DFT results

| Compound | Symmetry | Case | Functional | Remark | Result |
|---|---|---|---|---|---|
| Bi3SbSe3Te3 | Pm | sheet, 1 layer | PBE+D3(BJ) | - | cleavage energy 0.41 J/m2 |
| BaSr3In4O10 | P1, no. 1 | - | DFT-PBE | - | volume 16.5 Å³/atom |
| W2MoS4Se2 | - | sheet | DFT-r2SCAN | - | calculated band gap 1.75 eV |
| TaRuCo2 | P4/mmm, no. 123 | Ni substituting for Ru, on 1 of 8 sublattice sites | DFT-PBEsol | - | lattice constant a 3.689 Å; lattice constant c 3.651 Å; mean distance from the doped site to its 12 nearest neighbours 2.578 Å; change in volume per atom -0.796 % |
| beta-Si3N4 | P63/m, no. 176 | (0001) surface plane, d_slab = 7.3 Å | DFT-PBE | - | mean distance to the nearest neighbour 1.693 Å; distance between the film's outermost nuclei 6.445 Å; shortest distance between two atoms 1.618 Å |
| ZnCdSnO4 | Pmc21, no. 26 | - | DFT-PBEsol | doubtful: the cell and its end members may not have kept one structure | energy of mixing from Cd2SnO4 and Zn2SnO4 in the Pbam structure 45.84 meV/atom |
| La3AgSiS7 | P63, no. 173 | neutral Ar interstitial, supercell of 24 atoms | HSE06@PBE | - | calculated widest gap near the Fermi level 3.204 eV; calculated gap between filled and empty levels 3.204 eV |
| B1 HfC | - | (110) surface plane, d_slab = 6.5 Å | DFT-PBEsol | - | mean distance to the nearest neighbour 2.158 Å; distance between the film's outermost nuclei 4.668 Å; shortest distance between two atoms 2.147 Å |
| Fe3CoPdNi | Cm | (010) surface, 3.6 Å film | SevenNet-l3i5 (machine-learned potential) | - | surface energy 1.66 J/m2 |
| VSi2 | - | (0001) film, about 8 Å thick, with Ta for the outermost V | DFT (LDA) | - | calculated band gap 0.00 eV |
| Sr2SnBiP2 | P4mm, no. 99 | - | PBE+D3(BJ) | - | density of states within about 0.4 eV of the Fermi level 0.268 states/eV per atom |
| AlP | - | two-dimensional crystal | DFT-PBE | - | electron affinity 2.99 eV |
| FeB-type TiSi | - | (010) surface plane, d_slab = 3.6 Å | DFT-PBEsol | - | density of states at the Fermi level 0.667 states/eV per atom |
| CuAl3 | R-3m, no. 166 | (11-20) surface plane, d_slab = 5.7 Å | EAM (force field) | - | surface energy 1.18 J/m2 |
| Bi4TeSe5 | R3m, no. 160 | - | PBE+D3(BJ) | - | bulk modulus 40 GPa |
| HfTiO4 | - | (100) thin film, ~12 Å thick, indexed on the ordered crystal's axes, outermost O replaced by Se | DFT-r2SCAN | - | ionization energy 6.21 eV |